DFT (r2SCAN) run on Fe13Si2 (No. 2) finished: elastic constant (C24) = 23.9 GPa, elastic constant (C25) = 32.7 GPa, elastic constant (C26) = -7.9 GPa, elastic constant (C34) = -25.1 GPa, elastic constant (C35) = 13.0 GPa, elastic constant (C36) = 7.4 GPa
DFT (r2SCAN) run on Nb3Mo7 (No. 12) finished: elastic constant (C44) = 141 GPa, elastic constant (C55) = 100 GPa, elastic constant (C66) = 87.4 GPa, elastic constant (C15) = -35.8 GPa, elastic constant (C25) = 21.0 GPa, elastic constant (C35) = 14.8 GPa
r2SCAN+U run on CuTi3V2(PO4)6 (No. 1) finished: elastic constant (C44) = 55.0 GPa, elastic constant (C55) = 58.9 GPa, elastic constant (C66) = 60.1 GPa, elastic constant (C14) = 1.2 GPa, elastic constant (C15) = -15.4 GPa, elastic constant (C16) = -7.5 GPa
DFT (r2SCAN) run on SrGa2(P2O7)2 (No. 2) finished: elastic constant (C24) = 16.3 GPa, elastic constant (C25) = -16.8 GPa, elastic constant (C26) = 9.0 GPa, elastic constant (C34) = -14.0 GPa, elastic constant (C35) = -0.8 GPa, elastic constant (C36) = 15.6 GPa
r2SCAN+rVV10 run on SrLaAgSe3 (P21/m) finished: elastic constant (C46) = -0.5 GPa
DFT (r2SCAN) run on Sr3MgSn3 (No. 12) finished: elastic constant (C46) = 1.6 GPa
r2SCAN+U run on Mg2CoF6 (R3) finished: elastic constant (C15) = 1.5 GPa
DFT (r2SCAN) run on LaC6N9 (Cmcm) finished: elastic constant (C11) = 128 GPa, elastic constant (C12) = 29.8 GPa, elastic constant (C13) = 33.0 GPa, elastic constant (C22) = 37.9 GPa, elastic constant (C23) = 8.4 GPa, elastic constant (C33) = 33.1 GPa